Task: estimate the optB86b-vdW result for rhombohedral AgBiSe2 (R-3m).
Answer: ΔEf -0.3 eV/atom
Measurements on AgBiSe2 (P-3m1) find a formation enthalpy of -94.1 kJ/mol, or -0.244 eV/atom (298 K, EMF).

Q: What does r²SCAN give for tetragonal K3Ru4P4 (I4/mmm)?
A: The ΔEf is -0.7 eV/atom.

Q: What does r2SCAN+rVV10 give for monoclinic AgFeCrO5 (C2/c)?
A: The ΔEf is -1.5 eV/atom.

Q: What does PBE give for cubic Ag2Se (Im-3m)?
A: The ΔEf is 0.0 eV/atom.
Experiment gives Ag2Se (α (naumannite), P212121) a formation enthalpy of -42.73 kJ/mol (solid-state EMF cell).

Task: estimate the r2SCAN+rVV10 result for monoclinic TlAuCl4 (C2/c).
Answer: ΔEf -0.8 eV/atom

Q: What does r²SCAN give for orthorhombic AuRh(CN)2 (Cmmm)?
A: The ΔEf is 0.5 eV/atom.

Task: estimate the r²SCAN result for orthorhombic Na3TlInGa (Imm2).
Answer: ΔEf -0.2 eV/atom

Q: What does r2SCAN+rVV10 give for trigonal Sr2TeI2 (P-3m1)?
A: The ΔEf is -2.0 eV/atom.

Q: What does r2SCAN+rVV10 give for orthorhombic KCeAuS3 (Cmcm)?
A: The ΔEf is -1.5 eV/atom.

Task: estimate the r²SCAN result for hexagonal LuMnCo4 (P6/mmm).
Answer: ΔEf -0.1 eV/atom

Q: What does r²SCAN give for tetragonal Na3AuO2 (P42/mnm)?
A: The ΔEf is -1.2 eV/atom.

Q: What does PBE give for hexagonal CsVI3 (P63/mmc)?
A: The ΔEf is -0.9 eV/atom.

Task: estimate the r²SCAN result for tetragonal UPS (P4/nmm).
Answer: ΔEf -1.5 eV/atom

Q: What does PBE give for cubic MnFeCoAs (F-43m)?
A: The ΔEf is -0.1 eV/atom.

Q: What does PBEsol give for orthorhombic UNiGe (Pnma)?
A: The ΔEf is -0.4 eV/atom.

Q: What does PBEsol give for cubic Pa3Sn4 (I-43d)?
A: The ΔEf is -0.1 eV/atom.

Q: What does r²SCAN give for Fe2Rh3 (I4/mmm)?
A: The ΔEf is -0.2 eV/atom.

Q: What does r²SCAN give for LiErO2 (I41/amd)?
A: The ΔEf is -3.2 eV/atom.

Q: What does PBE give for tetragonal Ca4Ti3O10 (I4/mmm)?
A: The ΔEf is -3.1 eV/atom.
Experimentally, Ca4Ti3O10 (Pbca) has a formation enthalpy of -5671.7 kJ/mol (298 K).

Q: What does r²SCAN give for rhombohedral Ca2Ag3Bi3S8 (R-3m)?
A: The ΔEf is -0.8 eV/atom.

Q: What does r2SCAN+rVV10 give for orthorhombic SeO2 (Cccm)?
A: The ΔEf is -0.7 eV/atom.
As measured, SeO2 (P42/mbc) has a formation enthalpy of -56.33 kcal/mol (298 K).

Q: What does PBE+U give for triclinic Mn3O5 (P-1)?
A: The ΔEf is -1.9 eV/atom.

Q: What does r2SCAN+U give for KCr3O4 (Pmmm)?
A: The ΔEf is -1.8 eV/atom.

Task: estimate the HSE06 result for hexagonal TlLaO2 (P63/mmc).
Answer: ΔEf -2.3 eV/atom

Q: What does r²SCAN give for NaMn4O8 (C2/m)?
A: The ΔEf is -2.0 eV/atom.

Task: estimate the HSE06 result for AgAlS2 (P3m1).
Answer: ΔEf -0.8 eV/atom

Task: estimate the r²SCAN result for tetragonal CsMn2Zn2As3 (P4mm).
Answer: ΔEf -0.5 eV/atom

Task: estimate the PBE result for monoclinic Ca3MgCo2Ni6 (Pm).
Answer: ΔEf -0.1 eV/atom

Q: What does r²SCAN give for ScNbO4 (Pnc2) (no spin)?
A: The ΔEf is -3.3 eV/atom.

Q: What does r²SCAN give for PmHg7 (Fm-3m)?
A: The ΔEf is -0.2 eV/atom.

Q: What does r2SCANh give for La3BN4 (Pnma)?
A: The ΔEf is -1.6 eV/atom.

Q: What does r2SCAN+rVV10 give for monoclinic RbWMo2S3 (Pm)?
A: The ΔEf is -0.9 eV/atom.